Task: estimate the GGA-PBE result for D019 Co3W.
Answer: near-Fermi-level density of states (DOS, window half-width ≈ 0.2 eV) 0.660 states/eV per atom, spin polarisation near the Fermi level -20.02 % and highest spin magnetic moment among all atomic sites 0.368 μ_B

Q: What does GGA-PBE give for a D022 Pt3V(100) slab (slab thickness = 7.7 Å)?
A: The near-Fermi-level density of states (DOS, window half-width ≈ 0.2 eV) is 1.119 states/eV per atom, the spin polarisation near the Fermi level is 19.04 % and the highest spin magnetic moment among all atomic sites is 1.116 μ_B.

Task: estimate the LDA result for Ge2Ru2Th (I4/mmm).
Answer: near-Fermi-level density of states (DOS, window half-width ≈ 0.2 eV) 0.487 states/eV per atom

Q: What does GGA-PBE give for B2 LaMg (Pm-3m)?
A: The near-Fermi-level density of states (DOS, window half-width ≈ 0.2 eV) is 1.078 states/eV per atom and the average vF is 3.456 10⁵ m/s.

Q: What does GGA-PBEsol give for TiO (P-62m) (remark: doubtful)?
A: The near-Fermi-level density of states (DOS, window half-width ≈ 0.2 eV) is 0.135 states/eV per atom.

Q: What does GGA-PBE give for a (110) film of ZrS (about 8 Å thick, with Te for the outermost S)?
A: The near-Fermi-level density of states (DOS, window half-width ≈ 0.2 eV) is 0.843 states/eV per atom.

Task: estimate the PW91 result for the (010) surface of CaSb2 (P21/m) (8.6 Å film) (remark: doubtful).
Answer: near-Fermi-level density of states (DOS, window half-width ≈ 0.2 eV) 0.485 states/eV per atom

Task: estimate the GGA-PBEsol result for a (110)-oriented film of GeNiSi (thickness ≈ 8 Å, V substituted for the outermost Si).
Answer: near-Fermi-level density of states (DOS, window half-width ≈ 0.2 eV) 0.607 states/eV per atom, spin polarisation near the Fermi level 29.74 % and highest spin magnetic moment among all atomic sites 1.591 μ_B

Q: What does GGA-PBEsol give for a (001)-oriented film of W (thickness ≈ 14 Å)?
A: The near-Fermi-level density of states (DOS, window half-width ≈ 0.2 eV) is 0.717 states/eV per atom.

Q: What does GGA-PBEsol give for a CoFeNi(010) slab (Imm2) (slab thickness = 8.8 Å)?
A: The near-Fermi-level density of states (DOS, window half-width ≈ 0.2 eV) is 1.178 states/eV per atom, the spin polarisation near the Fermi level is -69.14 % and the highest spin magnetic moment among all atomic sites is 2.834 μ_B.

Task: estimate the GGA-PBE result for TaNbC (P3m1).
Answer: near-Fermi-level density of states (DOS, window half-width ≈ 0.2 eV) 0.296 states/eV per atom

Task: estimate the r²SCAN+rVV10 result for AlN2Nb (R-3m).
Answer: near-Fermi-level density of states (DOS, window half-width ≈ 0.2 eV) 0.215 states/eV per atom

Task: estimate the GGA-PBE result for the (0001) surface of hcp Pb (P63/mmc) (11.7 Å film).
Answer: near-Fermi-level density of states (DOS, window half-width ≈ 0.2 eV) 0.507 states/eV per atom

Q: What does GGA-PBEsol give for a GePt4Si(010) slab (C2/m) (slab thickness = 4.0 Å)?
A: The near-Fermi-level density of states (DOS, window half-width ≈ 0.2 eV) is 0.512 states/eV per atom.

Q: What does GGA-PBE give for an AsMoP(010) slab (Cmc2_1) (slab thickness = 5.8 Å)?
A: The near-Fermi-level density of states (DOS, window half-width ≈ 0.2 eV) is 0.809 states/eV per atom.

Task: estimate the GGA-PBEsol result for the (010) surface of Pd2Au3Ag (C2/m) (12.8 Å film) (remark: doubtful).
Answer: near-Fermi-level density of states (DOS, window half-width ≈ 0.2 eV) 0.406 states/eV per atom

Q: What does PW91 give for a CdIn(110) slab (P4/nmm) (slab thickness = 8.9 Å)?
A: The near-Fermi-level density of states (DOS, window half-width ≈ 0.2 eV) is 0.440 states/eV per atom.

Q: What does GGA-PBE give for a N3Nb2Ta(10-10) slab (P-62m) (slab thickness = 13.4 Å)?
A: The near-Fermi-level density of states (DOS, window half-width ≈ 0.2 eV) is 0.367 states/eV per atom.

Q: What does GGA-PBEsol give for a (101)-oriented film of FeNi (film thickness ~10 Å, {111}-oriented with respect to the parent cubic axes, Ru in place of the outermost Fe)?
A: The near-Fermi-level density of states (DOS, window half-width ≈ 0.2 eV) is 1.089 states/eV per atom, the spin polarisation near the Fermi level is -18.06 % and the highest spin magnetic moment among all atomic sites is 2.755 μ_B.

Task: estimate the r²SCAN result for Al4Cu5Ir (C2/m).
Answer: near-Fermi-level density of states (DOS, window half-width ≈ 0.2 eV) 0.339 states/eV per atom

Task: estimate the r²SCAN result for a C2GeSi3(100) slab (I-4m2) (slab thickness = 6.5 Å).
Answer: near-Fermi-level density of states (DOS, window half-width ≈ 0.2 eV) 0.180 states/eV per atom

Q: What does r²SCAN+rVV10 give for a LiNiOS(11-20) slab (P3m1) (slab thickness = 4.5 Å)?
A: The near-Fermi-level density of states (DOS, window half-width ≈ 0.2 eV) is 0.521 states/eV per atom.

Task: estimate the GGA-PBEsol result for the (11-20) surface of AlCu (R-3m) (6.9 Å film).
Answer: near-Fermi-level density of states (DOS, window half-width ≈ 0.2 eV) 0.351 states/eV per atom

Task: estimate the r²SCAN result for a L12 Co3Ti(111) slab (slab thickness = 8.2 Å) (remark: doubtful).
Answer: near-Fermi-level density of states (DOS, window half-width ≈ 0.2 eV) 0.830 states/eV per atom, spin polarisation near the Fermi level -73.88 % and highest spin magnetic moment among all atomic sites 1.550 μ_B